First-principles data

With DD-RSH-CAM, we obtain for an As interstitial defect in alpha-trisilicon tetranitride a nearest-neighbour As–Si distance, charge state -3 of 2.29 Å and a nearest-neighbour As–Si distance, charge state -5 of 2.34 Å.